Simulation summary

According to r2SCAN meta-GGA, interstitial Cr in ferroelectric LiNbO3 [R3c] (remark: a lower state may be missing; the guest may have taken a host atom's site) has an on-site magnetic moment of Cr in the +3 charge state, integrated over the PAW sphere of 2.60 μB.

According to r2SCAN meta-GGA, Cr incorporated on the Sc sublattice in Al7N8Sc [No. 8] (an ordered alloy) has an on-site magnetic moment of Cr in the +2 charge state, integrated over the PAW sphere of 1.05 μB, an on-site magnetic moment of Cr in the +1 charge state, integrated over the PAW sphere of 1.83 μB, an on-site magnetic moment of Cr in the 0 charge state, integrated over the PAW sphere of 2.49 μB, an on-site magnetic moment of Cr in the -1 charge state, integrated over the PAW sphere of 3.05 μB and an on-site magnetic moment of Cr in the -2 charge state, integrated over the PAW sphere of 3.44 μB.

At the r2SCAN meta-GGA level, Cr incorporated on the Y sublattice in Al3N4Y [No. 8] (an ordered alloy) shows an on-site magnetic moment of Cr in the +1 charge state, integrated over the PAW sphere of 1.81 μB, an on-site magnetic moment of Cr in the 0 charge state, integrated over the PAW sphere of 2.48 μB and an on-site magnetic moment of Cr in the -1 charge state, integrated over the PAW sphere of 2.97 μB.

According to r2SCAN meta-GGA, Cr incorporated on the Mg sublattice in Al2MgO4 spinel has an on-site magnetic moment of Cr in the +3 charge state, integrated over the PAW sphere of 0.97 μB, an on-site magnetic moment of Cr in the +2 charge state, integrated over the PAW sphere of 1.80 μB, an on-site magnetic moment of Cr in the +1 charge state, integrated over the PAW sphere of 2.58 μB, an on-site magnetic moment of Cr in the 0 charge state, integrated over the PAW sphere of 3.30 μB and an on-site magnetic moment of Cr in the -1 charge state, integrated over the PAW sphere of 3.75 μB.

At the r2SCAN meta-GGA level, the Cr interstitial in alpha-quartz O2Si (remark: a lower state may be missing) shows an on-site magnetic moment of Cr in the +2 charge state, integrated over the PAW sphere of 3.42 μB, an on-site magnetic moment of Cr in the +1 charge state, integrated over the PAW sphere of 3.88 μB, an on-site magnetic moment of Cr in the 0 charge state, integrated over the PAW sphere of 3.41 μB and an on-site magnetic moment of Cr in the -2 charge state, integrated over the PAW sphere of 3.18 μB.